Computed values

compound	symmetry	case	functional	remark	result
rhombohedral indium(II) selenide	-	Li_i, under the most favourable growth conditions for the dopant, Δμ_Li = -1.49 eV relative to the elemental phase	r2SCAN+rVV10 with HSE06 band edges	a lower state may be missing; not checked against measurements	ΔE_f(q = +1) with the Fermi energy at the VBM -0.48 eV; formation energy for E_F in the middle of the band gap 0.09 eV
wurtzite beryllium monoxide	P63mc, hexagonal	Nb_Be, at the chemical-potential limit giving the lowest formation energy, Δμ(Nb) = 0 eV, Δμ(Be) = -1.51 eV (elemental references)	r2SCAN with HSE06 band edges	not converged with the cell's size; not checked against measurements	ΔE_f(q = +1) with the Fermi energy at the VBM 0.78 eV; ΔE_f(q = 0) with the Fermi energy at the VBM 7.29 eV; ΔE_f(q = -1) with the Fermi energy at the VBM 14.84 eV; ΔE_f(q = -2) with the Fermi energy at the VBM 23.30 eV; formation energy for E_F in the middle of the band gap 5.56 eV